PBE0@PBE predicts that a freestanding sheet of berndtite (tin(IV) sulfide) in P-3m1 (2 layers) has a calculated minimum direct energy gap of 3.244 eV. Experimentally, bulk SnS2 (CdI2 type, P-3m1) has a smallest direct gap of 2.88 eV (single crystal, forbidden direct transitions, optical absorption).
HSE06 gives ScIn2N3 in Cmc2_1 a calculated minimum direct energy gap of 2.692 eV.
HSE06@PBE gives the ordered In0.25Ga0.25Al0.5P (11-20) surface in P3m1 (5.9 Å film) a calculated minimum direct energy gap of 1.901 eV.
GLLB-SC predicts that a freestanding sheet of 1T-hafnium disulphide (3 layers) has a calculated minimum direct energy gap of 2.990 eV.
rSCAN gives the hexagonal-diamond germanium (0001) surface in P6_3/mmc (9.9 Å film, hydrogen-capped) a calculated minimum direct energy gap of 0.501 eV.
HSE06@PBE gives W2MoS3Se3 in Cm a calculated minimum direct energy gap of 2.129 eV.
HSE06 gives HfSnS4 in P2/m a calculated minimum direct energy gap of 1.547 eV.
PW91 predicts that the (100) surface of In2GaAs3 in Imm2 (8.4 Å film) has a calculated minimum direct energy gap of 0.963 eV.